Crystal	Symmetry	Case	Theory	Remark	Result	measured
monoclinic Zr2Ta3Si4	P21/c	-	r²SCAN	-	formation energy per atom -0.87 eV atom⁻¹	-
cubic Ni2GeO4	Fd-3m	Al atom occupying a Ni lattice site, 1 out of 8	HSE06	doubtful: the moment doesn't fit the electron count, so bands are partly filled on this k-mesh	computed largest energy gap near the Fermi level 3.398 eV; computed occupied-unoccupied gap 0.000 eV; net magnetic moment of the simulation cell (spin only) 13.25 Bohr magnetons; highest spin magnetic moment among all atomic sites 1.691 Bohr magnetons	-
monoclinic SrGe2O5	C2/c	Rb atom occupying a Sr lattice site, 1 out of 4	AM05	-	computed largest energy gap near the Fermi level 2.218 eV; computed occupied-unoccupied gap 0.000 eV	-
rhombohedral WPt5	R32	neutral vacancy on the Pt sublattice (next to 10 Pt and 2 W), 24 atoms per supercell	LAK	-	density of states within about 0.4 eV of the Fermi energy 0.774 states/eV per atom	-
tetragonal CsMg4P2As	P4/mmm	Ge atom occupying an As lattice site, 1 out of 4	GGA-PBEsol	-	ΔE_sub 1.78 eV	-
tetragonal ZnAs2	P43212	-	HSE06	-	lattice parameter a 5.399 Å; c 19.51 Å; volumetric mass density 5.029 g cm⁻³; average nearest-neighbor distance ⟨dNN⟩ 2.423 Å; shortest nearest-neighbor distance 2.400 Å	ZnAs2 (P21/c): density = 5.08 g/cm³
monoclinic Sc2Zr2Fe2SiGe3	Cm	-	MS0	-	density of states within about 0.4 eV of the Fermi energy 0.613 states/eV per atom	-
orthorhombic SiS2	-	Fe atom occupying a Si lattice site, 1 out of 16	DSH	doubtful	computed largest energy gap near the Fermi level 3.053 eV	-
BaPdSn3	I4mm	(100) surface, 7.3 Å film	GGA-PBEsol	doubtful	work function 3.79 eV	-
monoclinic Nb5Al	C2/m	Sn atom occupying an Al lattice site, 1 out of 4	HSE06	-	density of states within about 0.4 eV of the Fermi energy 0.684 states/eV per atom	-
NaLi2Ca6N3Te3	C2/m	-	PET-OMAD-S+D3(BJ) (machine-learned potential)	-	vt (polycrystal) 3.509 km s⁻¹; Debye temperature from elastic constants 429.3 K	-
tetragonal Fe6GeSi	P4/mmm	Ru atom occupying a Fe lattice site (next to 8 Fe and 4 Ge), 1 out of 24	OFR2	-	density of states within about 0.4 eV of the Fermi energy 0.706 states/eV per atom; degree of spin polarisation around EF -44.37 %; net magnetic moment of the simulation cell (spin only) 50.14 Bohr magnetons; highest spin magnetic moment among all atomic sites 2.237 Bohr magnetons	-
trigonal SrFeO6I	P312	-	GGA-PBEsol	not the ground state	isotropic shear modulus μ (Hill approximation) 41.55 GPa; E_VRH 108.7 GPa; elastic constant C11 194.9 GPa; elastic constant C12 100.3 GPa; elastic constant C13 52.49 GPa; elastic constant C33 107.0 GPa	-
BeZn3S4	I-42m	(100) surface, 5.2 Å film	HSE06	-	computed direct band gap 1.829 eV	-
corundum-type In2O3	R-3c	Au substituting for In, 3.57% Au	PBE0	-	computed largest energy gap near the Fermi level 2.358 eV; computed occupied-unoccupied gap 2.358 eV; net magnetic moment of the simulation cell (spin only) 2 Bohr magnetons; highest spin magnetic moment among all atomic sites 0.951 Bohr magnetons	undoped In2O3 (corundum (α), R-3c): optical gap = 3.7 eV
Ta4WCr	P4/mmm	-	r2SCAN+rVV10	-	density of states within about 0.4 eV of the Fermi energy 0.995 states/eV per atom	-